First-principles data

1. AlTi2N (P63/mmc), Rh-on-Al substitution (RhAl): DFT (r2SCAN) Bader charge of Rh -2.21 e, magnetic moment of Rh 0 μB, relaxation volume -0.9 Å³, shortest Rh-Ti distance 2.83 Å, shortest Rh-Al distance 2.87 Å
2. bare (111)-oriented rhodium surface, surface Rh atom (bonded to 9 Rh, and to C of the adsorbate; 0.1 Å above the adsorbate-free surface's top heavy atom) beside intact adsorbed CoCp2, coverage = 1.01/nm2: r²SCAN on r²SCAN+rVV10 geometries (remark: partly dissociated, with a bond stretched by over 18%; includes a rearrangement of the slab) Bader charge of Rh (ground state) 0.07 e, Bader charge of Rh (with the core hole, counting its charge) -0.07 e